First-principles data

| Compound | Case | Functional | Remark | Result |
|---|---|---|---|---|
| adsorbed Hf(HI)(NH) on Hf/N-terminated HfN(100) | - | rev-vdW-DF2 | this method missed its lab check; the program warned about an electronic state; some starts fell apart, so it may be short-lived | formation energy taking Hf(s), HI(g), NH<sub>3</sub>(g) and H<sub>2</sub>(g) as the reference states -0.98 eV |
| C(CH<sub>2</sub>CH<sub>3</sub>)CHCH(O)CHCHCH ring adsorbed on Mo(111) | - | RPBE//rev-vdW-DF2 | the same calculation in rev-vdW-DF2 missed its lab check | formation energy relative to CH<sub>4</sub>(g), H<sub>2</sub>O(g) and H<sub>2</sub>(g) 8.51 eV |
| CH<sub>3</sub>NH/Ru(10-15) | - | r2SCAN+rVV10//rev-vdW-DF2 | the same calculation in rev-vdW-DF2 missed its lab check | formation energy relative to CH<sub>4</sub>(g), NH<sub>3</sub>(g) and H<sub>2</sub>(g) -0.40 eV |
| interstitial Cl in amorphous In-Ga-Zn oxide (In:Ga:Zn = 5:1:6) | at a site where it rests at charge -1 as a chloride ion, with Cl bonded to Zn at 2.44 Å, Zn at 2.49 Å, In at 2.63 Å, In at 2.68 Å, Fermi level at the conduction band minimum, against ½Cl2 | DD-PBE0 | a learned potential made the glass; not checked against measurements; one site in one model | E<sub>f</sub> (q = -1) 0.00 eV |
| substitutional F on the O site in amorphous In-Zn-O (In:Zn = 1:5) | E<sub>F</sub> = E<sub>C</sub>, relative to ½F<sub>2</sub> and ½O<sub>2</sub>, O site with Zn neighbors at 1.93, 1.99, 2.04 and 2.07 Å in the pristine host | HSE06 hybrid DFT | a learned potential made the glass; not checked against measurements; one site in one model; in a larger cell the conduction band may take its electrons | E<sub>f</sub> (q = -1) 0.99 eV |
| RhCl₂ on Rh(111) | - | RPBE//rev-vdW-DF2 | the same calculation in rev-vdW-DF2 missed its lab check | formation energy referenced to solid Rh and gas-phase HCl and H<sub>2</sub> -0.38 eV |
| interstitial F in amorphous In-Ga-Zn oxide (In:Ga:Zn = 4:2:3) | at a site where it rests at charge -1 as a fluoride ion, with F bonded to Zn at 2.14 Å, In at 2.26 Å, In at 2.30 Å, Fermi level at the conduction band minimum, against ½F2 | HSE06 hybrid DFT | a learned potential made the glass; not checked against measurements; one site in one model | E<sub>f</sub> (q = -1) -3.38 eV |
| adsorbed C2 on Al/Ni-terminated NiAl(110) | - | RPBE//rev-vdW-DF2 | the same calculation in rev-vdW-DF2 missed its lab check | formation energy relative to CH<sub>4</sub>(g) and H<sub>2</sub>(g) 4.42 eV |